According to HSE06 (relaxed in HSE06), two H trapped at one O vacancy in amorphous In–Ga–Zn–O with an In:Ga:Zn cation ratio of 10:1:1 (remark: a learned potential made the glass; not checked against measurements; in r2SCAN it would probably ionise first at some sites; a larger cell would probably lower r2SCAN's barrier at most sites) has a site-to-site variation (1σ) in the lowest single-hop activation barrier for 2 metal–H → metal–H + hydroxyl with net charge 0 of 0.53 eV.
At the r2SCAN level, H interstitial in amorphous In-Ga-Zn-O (In:Ga:Zn = 1:1:4) (remark: a learned potential made the glass; not checked against measurements) shows a standard deviation across sites of the minimum activation energy for a single proton jump to another O, in the +1 charge state of 0.25 eV.
According to HSE06, H at an interstitial site in low-density amorphous InGaZnO₄, ρ = 4.75 g cm⁻³ (remark: a learned potential made the glass; not checked against measurements; in r2SCAN it would probably ionise first at some sites) has a site-to-site variation (standard deviation) of the lowest single-step migration energy, H moving among metals at charge -1 of 0.34 eV.
At the HISS level, interstitial H in amorphous In-Zn oxide (In:Zn = 1:2) (remark: a learned potential made the glass; not checked against measurements; only 5 of 28 sites gave a value; in r2SCAN it would probably ionise first at some sites; a larger cell would probably lower r2SCAN's barrier at most sites) shows a σ(E_m,min) over sites, metal-bound H → OH, q = -1 of 0.14 eV.
At the DD-PBE0 level, oxygen vacancy in amorphous mixed Ga–Zn oxide, metal ratio Ga:Zn = 1:1 (remark: a learned potential made the glass; not checked against measurements) shows a σ over sites of the lowest single-hop barrier for vacancy migration, charge +2 of 0.40 eV.
According to HISS, interstitial H in amorphous In-Ga-Zn oxide (In:Ga:Zn = 5:1:3) (remark: a learned potential made the glass; not checked against measurements; only 4 of 24 sites gave a value; in r2SCAN it would probably ionise first at some sites; a larger cell would probably lower r2SCAN's barrier at most sites) has a σ(E_m,min) over sites, metal-bound H → OH, q = -1 of 0.17 eV.
At the r2SCAN level, an O vacancy holding two H in amorphous In-Ga-Zn oxide (In:Ga:Zn = 1:4:1) (remark: a learned potential made the glass; not checked against measurements) shows a site-to-site variation (standard deviation) of the lowest single-step migration energy, H moving among metals at charge 0 of 0.37 eV, a site-to-site variation (1σ) in the lowest single-hop activation barrier for 2 metal–H → metal–H + hydroxyl with net charge 0 of 0.42 eV and a site-to-site SD of min. single-hop barrier (2 metal-bound H → H₂, charge 0) of 0.15 eV.
At the HSE06 (relaxed in HSE06) level, interstitial H in amorphous In-Ga-Zn oxide (In:Ga:Zn = 3:1:2) (remark: a learned potential made the glass; not checked against measurements; in r2SCAN it would probably ionise first at some sites) shows a site-to-site variation (standard deviation) of the lowest single-step migration energy, H moving among metals at charge -1 of 0.40 eV.
According to HISS, H at an interstitial site in amorphous In-Ga oxide (In:Ga = 1:5 at. ratio) (remark: a learned potential made the glass; not checked against measurements; a larger cell would probably lower r2SCAN's barrier at some sites) has a σ(E_m,min) over sites, metal-bound H → OH, q = -1 of 0.33 eV.
At the HSE06 (relaxed in HSE06) level, oxygen vacancy in amorphous mixed In–Zn oxide, metal ratio In:Zn = 2:1 (remark: a learned potential made the glass; not checked against measurements) shows a σ over sites of the lowest single-hop barrier for vacancy migration, charge +2 of 0.26 eV.
According to HISS, H interstitial in amorphous In-Ga-Zn-O (In:Ga:Zn = 1:3:6) (remark: a learned potential made the glass; not checked against measurements) has a standard deviation across sites of the minimum activation energy for a single proton jump to another O, in the +1 charge state of 0.25 eV.
According to HSE06 (relaxed in HSE06), an O vacancy holding two H in amorphous In-Ga oxide (In:Ga = 3:1) (remark: a learned potential made the glass; not checked against measurements; in r2SCAN it would probably ionise first at some sites; a larger cell would probably lower r2SCAN's barrier at most sites) has a site-to-site variation (1σ) in the lowest single-hop activation barrier for 2 metal–H → metal–H + hydroxyl with net charge 0 of 0.27 eV.
At the HSE06 (relaxed in HSE06) level, H interstitial in amorphous In-Ga-Zn-O (In:Ga:Zn = 1:3:2) (remark: a learned potential made the glass; not checked against measurements; in r2SCAN it would probably ionise first at some sites) shows a site-to-site variation (standard deviation) of the lowest single-step migration energy, H moving among metals at charge -1 of 0.34 eV.
According to HISS, an O vacancy holding two H in amorphous In-Ga-Zn oxide (In:Ga:Zn = 2:1:3) (remark: a learned potential made the glass; not checked against measurements; a larger cell would probably lower r2SCAN's barrier at some sites) has a site-to-site variation (1σ) in the lowest single-hop activation barrier for 2 metal–H → metal–H + hydroxyl with net charge 0 of 0.39 eV.
At the DD-PBE0 level, an O vacancy holding one H in amorphous In-Zn oxide (In:Zn = 5:1) (remark: a learned potential made the glass; not checked against measurements; in r2SCAN it would probably ionise first at some sites) shows a σ(E_m,min) over sites, metal-bound H → OH, q = +1 of 0.37 eV.
According to HSE06 (relaxed in HSE06), the V_O-2H complex in a-InZnO with In:Zn = 1:5 (remark: a learned potential made the glass; not checked against measurements; in r2SCAN it would probably ionise first at some sites; a larger cell would probably lower r2SCAN's barrier at most sites) has a site-to-site SD of min. single-hop barrier (2 metal-bound H → H₂, charge 0) of 0.24 eV.